First-principles data

crystal, system, method, remark, stored energy E_stored of the displacement damage after structural relaxation [eV]
InGaAs2, "recoiling Ga atom, CuAu-ordered zinc blende structure, bonded to 4 As, 144-atom cell at 0 K, kicked along [-0.61 -1 0.69], 12° from pointing at a bonded neighbour, on a line that passes 0.5 Å from the As atom 2.4 Å ahead, one trajectory after a recoil of 15.7 eV", r²SCAN, not checked against measurements, 5.38